Computed values

Compound  System  Method  Remark  Lattice constant along the metal-oxygen chain axis [Å]  Lattice constant along the halogen-bridged axis [Å]  Distance between the top and bottom atomic planes [Å]  Metal dimerization (long minus short metal-metal distance across the halogen bridges) [Å]  in-plane 2D polarization [pC/m]  Cation effective charge over the full polar displacement [e]
monolayer NbOBr2 in the NbOI2 structure  biaxially strained by +4%, initialized in a polar state and then relaxed  r2SCAN+rVV10  not checked against measurements  4.024  7.279  4.13  1.077  216  8.4